Calculated properties

Crystal, Space group, System, Theory, Remark, Result
Al₂B₃N₅, #8, "C_N center (site 3 of 5), x_C = 20%", DFT (LDA), -, theoretical widest gap near the Fermi level 1.299 eV; theoretical gap between filled and empty levels 0.000 eV
ThSiS, I4/mmm, "P substituting for S, 1 in 10", DFT (r2SCAN), -, lattice constant a 3.910 Å; lattice constant c 17.29 Å; mean distance from the doped site to its 5 nearest neighbours 2.891 Å; change in volume per atom 0.321 %
Li₂NbBiO₆(112̄0) surface, #148, 5.2 Å thick film, DFT-PBEsol, -, electron affinity 5.61 eV
2H-WSSe, #186, "sheet, 3L", vdW-DF-cx, doubtful, electron affinity 3.46 eV
GaAl₃As₃Bi(112̄0) surface, #160, 4.1 Å thick film, hybrid DFT (HSE06), -, electron affinity 3.38 eV
HfTa₂Mo₂C₅, #12, "Cᵢ⁰ center, supercell of 30 atoms", DFT-PBE, -, largest shift of a host atom 0.348 Å
TiNbO₄, #119, -, DFT (LDA), -, magnetic moment 0.06 μB/atom
Ga₅AlSb₄As₂, #5, -, DFT (r2SCAN), -, volume 26.7 Å³/atom